Calculated properties

MgPt4Ni3Pd (space group Fmm2) by PBEsol -> excess enthalpy over a mechanical mixture of I4/mmm MgPt4Pd4 and I4/mmm MgPt4Ni4 8.266 meV atom⁻¹, Hill-averaged Poisson ratio 0.317, polycrystalline longitudinal sound velocity 4.662 km s⁻¹, transverse elastic wave velocity in the polycrystal 2.413 km s⁻¹, Θ_D (elastic) 337.6 K
MgPt4Ni2Pd2 (space group Imm2) by LDA (remark: doubtful: it includes the strain energy of another functional's geometry) -> excess enthalpy over a mechanical mixture of I4/mmm MgPt4Pd4 and I4/mmm MgPt4Ni4 20.80 meV atom⁻¹